Mo6BiSe8 (space group R-3), neutral Mo vacancy, 30-atom cell | HSE12 | electronic density of states near the Fermi level (within about 0.4 eV) 0.158 states/eV per atom
Hf3Pt2NiAl3 (space group P31m), neutral Pt vacancy, 27-atom cell | AM05 | electronic density of states near the Fermi level (within about 0.4 eV) 0.426 states/eV per atom
La-Ni-Sn compound La6NiSn2 (space group No. 157), neutral Sn vacancy, 27 atoms/cell | LDA (remark: doubtful: the cells may differ in a second way, such as a distortion that only some of them made, so their differences needn't come from the stated change) | electronic density of states near the Fermi level (within about 0.4 eV) 1.233 states/eV per atom
Hf3ZrC4 (space group P4/mmm) | BEEF-vdW | electronic density of states near the Fermi level (within about 0.4 eV) 0.144 states/eV per atom
Sr-Sc-Pt-In compound SrScPt2In (space group No. 119) | r²SCAN+D3(BJ)-ATM | electronic density of states near the Fermi level (within about 0.4 eV) 0.608 states/eV per atom
lanthanum zinc nitride La2ZnN2 (space group No. 139) | HSE06 | electronic density of states near the Fermi level (within about 0.4 eV) 0.254 states/eV per atom
yttrium zirconium oxide Y6ZrO12 (space group No. 148), neutral Y vacancy, 38 atoms/cell | r²SCAN+D3(BJ) | electronic density of states near the Fermi level (within about 0.4 eV) 0.669 states/eV per atom
tantalum niobium tungsten sulfide Ta2NbWS8 (space group No. 187), neutral interstitial H, 36 atoms/cell | HISS | electronic density of states near the Fermi level (within about 0.4 eV) 0.356 states/eV per atom
Au-Cu-Sn compound Au2Cu2Sn (space group No. 127) | r2SCAN | electronic density of states near the Fermi level (within about 0.4 eV) 0.255 states/eV per atom
titanium vanadium nitride Ti5VN3 (space group No. 65), O-for-N substitution (site 4 of 4), sublattice concentration 1/12 | r²SCAN+D3(BJ) | electronic density of states near the Fermi level (within about 0.4 eV) 0.515 states/eV per atom
TmBi2O4Cl (space group No. 123), neutral Cl vacancy, 32 atoms/cell | PBEsol | electronic density of states near the Fermi level (within about 0.4 eV) 0.724 states/eV per atom | spin polarization near EF -96.96 % | total magnetization of the cell 7.141 μ_B | max. atomic spin moment ms 1.713 μ_B
Nb-Ni-Pt compound Nb8Ni3Pt (space group No. 12) | r2SCAN | electronic density of states near the Fermi level (within about 0.4 eV) 0.808 states/eV per atom | ΔH_mix relative to Nb2Pt (Fmmm) and Nb2Ni (Fmmm) -0.365 meV atom⁻¹
magnesium rhodium cobalt antimonide Mg2RhCoSb2 (space group No. 15), Sn-for-Sb substitution, sublattice concentration 1/8 | HSE06 | electronic density of states near the Fermi level (within about 0.4 eV) 0.281 states/eV per atom | spin polarization near EF 25.42 % | total magnetization of the cell 7.006 μ_B | max. atomic spin moment ms 1.799 μ_B
Si7C (space group No. 8), Ga-for-C substitution (site 2 of 2), sublattice concentration 1/4 | WC | electronic density of states near the Fermi level (within about 0.4 eV) 0.145 states/eV per atom
orthorhombic BiMnO3 | BEEF-vdW | electronic density of states near the Fermi level (within about 0.4 eV) 0.154 states/eV per atom | spin polarization near EF 93.03 % | max. atomic spin moment ms 3.690 μ_B; vs experiment: BiMnO3 (monoclinic perovskite, C2): ordered moment = 3.2 μB (for Mn, 20 K, neutron powder diffraction)
molybdenum boride MoB (space group No. 15), Ru-for-Mo substitution, sublattice concentration 1/14 | AM05 | electronic density of states near the Fermi level (within about 0.4 eV) 0.452 states/eV per atom